Computed values

At the rev-vdW-DF2 level, Mg_Si in the outermost plane of the mixed Si/Ti-terminated C54-TiSi₂(131) surface (lattice constants ordered a < b < c, magnesium displaced from the site upon relaxation) shows a signed vertical distance of Mg above the clean slab's top atoms of 0.80 Å, a Mg displacement from the ideal lattice site of 0.82 Å, a nearest Mg–Si separation of 2.73 Å, a nearest Mg–Ti separation of 2.83 Å, an atoms-in-molecules (AIM) charge of magnesium of 0.89 e and a largest host-lattice atomic displacement u_max of 0.09 Å.